DFT results

Task: estimate the DFT (PBEsol) result for an ultrathin sheet of Sc<sub>6</sub>Se<sub>3</sub>TeS<sub>5</sub> (remark: doubtful: the cell and its end members may not have kept one structure).
Answer: energy of mixing from Sc2SeTe2 and Sc2SeS2 as such sheets 2.294 meV/atom